Calculated properties

crystal	space group	case	functional	remark	result
BaPt3Ag2	P6/mmm	-	DFT (LDA)	-	density of states within about 0.2 eV of the Fermi level 0.338 states/eV per atom
LaOs2Al2B	P4/mmm	-	hybrid DFT (HSE06)	-	density of states within about 0.2 eV of the Fermi level 0.270 states/eV per atom
TaNb2CN2	Amm2, No. 38	-	optB88-vdW	-	density of states within about 0.2 eV of the Fermi level 0.440 states/eV per atom
Ca4SnP	P4/mmm	-	hybrid DFT (HSE06)	-	density of states within about 0.2 eV of the Fermi level 0.345 states/eV per atom
Ba3CaAu	Pm-3m, No. 221	-	DFT (r2SCAN)	-	density of states within about 0.2 eV of the Fermi level 1.022 states/eV per atom; Drude plasma energy (mean over directions) 2.432 eV; resistivity times mean free path, ρλ (mean over directions) 35.59 10⁻¹⁶ Ω m²
MgTaRh2	Fm-3m	-	DFT-PBEsol	-	density of states within about 0.2 eV of the Fermi level 0.756 states/eV per atom; mean Fermi velocity 3.164 10⁵ m/s
L12 NbAl3	-	-	DFT (LDA)	-	density of states within about 0.2 eV of the Fermi level 0.557 states/eV per atom; mean Fermi velocity 5.290 10⁵ m/s
Zn2Al	C2/m	on the lattice of Au2Al	rVV10	-	density of states within about 0.2 eV of the Fermi level 0.349 states/eV per atom
L10 VPt	-	+4.5% equibiaxial strain in (100)	HSE12s	-	density of states within about 0.2 eV of the Fermi level 0.503 states/eV per atom; mean Fermi velocity 6.292 10⁵ m/s; energy relative to the unstrained cell 103.9 meV/atom; mean in-plane stress, positive in tension 24.36 GPa
Ti4Co3Cu	Pmmm, No. 47	-	r²SCAN+rVV10	doubtful	density of states within about 0.2 eV of the Fermi level 0.603 states/eV per atom; spin polarisation near the Fermi level 44.95 %; largest spin moment on one atom 1.445 μB
Zr2Nb4C3	P-3m1	-	vdW-DF3-opt1	-	density of states within about 0.2 eV of the Fermi level 0.819 states/eV per atom
CsVTe3	C222_1, No. 20	in the unit cell of CsVSe3	hybrid DFT (HSE06)	-	density of states within about 0.2 eV of the Fermi level 0.166 states/eV per atom
BaPdAs2	Cmcm, No. 63	-	DFT (r2SCAN)	-	density of states within about 0.2 eV of the Fermi level 0.320 states/eV per atom
3R-NbS2	-	+1% equibiaxial strain in (0001)	HSE06+D3(BJ)	-	density of states within about 0.2 eV of the Fermi level 0.733 states/eV per atom; mean Fermi velocity 2.870 10⁵ m/s; energy relative to the unstrained cell 2.933 meV/atom; mean in-plane stress, positive in tension 2.705 GPa
Sn2GePb7	R3m, No. 160	-	vdW-DF2	-	density of states within about 0.2 eV of the Fermi level 0.246 states/eV per atom
CdMgSe2	P4/mmm, No. 123	in the unit cell of CdMgS2	MS2	-	density of states within about 0.2 eV of the Fermi level 0.090 states/eV per atom
Cd5Ag	P-6m2, No. 187	-	vdW-DF-cx	doubtful	density of states within about 0.2 eV of the Fermi level 0.229 states/eV per atom
Ni2CuAl3	P-3m1, No. 164	-	mBEEF	-	density of states within about 0.2 eV of the Fermi level 0.246 states/eV per atom
In3BP3Sb	P3m1, No. 156	-	N12	-	density of states within about 0.2 eV of the Fermi level 0.220 states/eV per atom
AuZn5	P-62m, No. 189	external pressure of 5 GPa	DFT-PBEsol	-	density of states within about 0.2 eV of the Fermi level 0.162 states/eV per atom
Y4AsP2Se	P2/m, No. 10	+0.75% equibiaxial strain in (001)	DFT (r2SCAN)	-	density of states within about 0.2 eV of the Fermi level 0.210 states/eV per atom; energy relative to the unstrained cell 1.367 meV/atom; mean in-plane stress, positive in tension 1.226 GPa
BaAuGe	P6_3/mmc, No. 194	-	DFT (r2SCAN)	-	density of states within about 0.2 eV of the Fermi level 0.781 states/eV per atom; Drude plasma energy (mean over directions) 4.367 eV; Drude plasma energy (in the basal plane) 5.230 eV; Drude plasma energy (along c) 1.579 eV; resistivity times mean free path, ρλ (mean over directions) 15.75 10⁻¹⁶ Ω m²; resistivity times mean free path, ρλ (in the basal plane) 11.50 10⁻¹⁶ Ω m²
CuO	P4_2/mmc, No. 131	in the unit cell of PdO	r²SCAN+rVV10	-	density of states within about 0.2 eV of the Fermi level 0.580 states/eV per atom; mean Fermi velocity 2.842 10⁵ m/s
IrN2	Pnnm	-	DFT (r2SCAN)	-	density of states within about 0.2 eV of the Fermi level 0.359 states/eV per atom
CaRh2TlPb	I4mm, No. 107	external pressure of 5 GPa	hybrid DFT (HSE06)	-	density of states within about 0.2 eV of the Fermi level 0.337 states/eV per atom
Ge3C	R-3m, No. 166	+2.4% equibiaxial strain in (0001)	DFT (LDA)	-	density of states within about 0.2 eV of the Fermi level 0.059 states/eV per atom; energy relative to the unstrained cell 12.01 meV/atom; mean in-plane stress, positive in tension 4.923 GPa
TiNi2Pb	Fm-3m	-	DFT (LDA)	-	density of states within about 0.2 eV of the Fermi level 0.635 states/eV per atom; mean Fermi velocity 3.178 10⁵ m/s; shear modulus (Hill average) 27.33 GPa; Young's modulus (Hill average) 78.08 GPa; elastic constant C11 196.2 GPa; elastic constant C12 174.8 GPa
La3FeBi	R3m	-	hybrid DFT (HSE06)	-	density of states within about 0.2 eV of the Fermi level 0.684 states/eV per atom
CsRbV2As4	F-43m, No. 216	-	DFT-PBEsol	-	density of states within about 0.2 eV of the Fermi level 0.581 states/eV per atom
CaPtAuIn	R3m, No. 160	-	hybrid DFT (HSE06)	-	density of states within about 0.2 eV of the Fermi level 0.385 states/eV per atom; mean Fermi velocity 8.902 10⁵ m/s
NiCuBi2	P-3m1, No. 164	-	hybrid DFT (HSE06)	-	density of states within about 0.2 eV of the Fermi level 0.314 states/eV per atom; mean Fermi velocity 9.234 10⁵ m/s; shear modulus (Hill average) 32.76 GPa; Young's modulus (Hill average) 86.91 GPa; elastic constant C11 128.4 GPa; elastic constant C12 70.40 GPa
W2Nb5	R-3m, No. 166	in the unit cell of Ta2Nb5	DFT-PBEsol	-	density of states within about 0.2 eV of the Fermi level 1.096 states/eV per atom